Calculated properties

formula  space group  case  theory  remark  formation energy from the elements [eV per atom]
Ga3AlN2As2  Cmm2, No. 35  -  LDA  -  -0.36
V3MoCo4Si4  P-43m, No. 215  -  AM05  doubtful: it includes the strain energy of another functional's geometry  -0.52
Co3Ir  Pm-3m, No. 221  -  GGA-PBEsol  -  0.04
HfTi3S7O  Amm2, No. 38  -  SevenNet-l3i5 (machine-learned potential)  -  -1.43
CsKPt4Se6  R3m, No. 160  -  PET-MAD-S 1.6 (machine-learned potential)  -  -0.76
Si2GeO6  C222, No. 21  -  MACE-MPA-0+D3(BJ) (machine-learned potential)  -  -2.57
In5Al3AsPSb6  Pm, No. 6  -  GGA-PBEsol  -  -0.11
TiSnS4  P2/m, No. 10  two-dimensional crystal, 1L  PBE+D3(BJ)  -  -0.82